When Cs2MnF2Cl4 (I4/mmm, tetragonal) is calculated with r2SCAN+rVV10, the magnetization M is 0.3 μB/atom.

When Fr2MoOCl5 (I4mm, tetragonal) is calculated with HLE17, the magnetization M is 0.1 μB/atom.

We ran BEEF-vdW on HfCo2Cu (P4/mmm, tetragonal) and found that its magnetization M is 0.2 μB/atom.

We ran r2SCAN+SOC on FeCoNi2 (P4/mmm, tetragonal) ((001) biaxial strain, ε = -2%) and found that its magnetization M is 1.5 μB/atom.

When 1T-vanadium diselenide is calculated with HISS, the magnetization M is 0.5 μB/atom.

We ran WC on Nd2AuZnSi2 (P-6m2) (at 6 GPa) and found that its magnetization M is 1.2 μB/atom.

When HfFe4Pd (F-43m, cubic) (+6.75% shear deformation between [110] and [001]) is calculated with TM, the magnetization M is 1.5 μB/atom.

We ran optB88-vdW+SOC on ReFeB2 (Amm2) and found that its magnetization M is 0.4 μB/atom.

When CoPdAg2In (P3m1) (+2.4% biaxial strain in the (0001) plane, other dimensions held) is calculated with LDA (VWN), the magnetization M is 0.4 μB/atom.

We ran rev-vdW-DF2 on YCo2SiAs (I4mm, tetragonal) (in the unit cell of YCo2SiP) and found that its magnetization M is 0.1 μB/atom.

We ran hybrid DFT (HSE06) on Li2MnSnSe4 (I-4, tetragonal) ((001) biaxial strain, ε = +1.5%) and found that its magnetization M is 0.0 μB/atom.

We ran PBEsol+SOC on Co2Fe (C2/c) and found that its magnetization M is 1.9 μB/atom.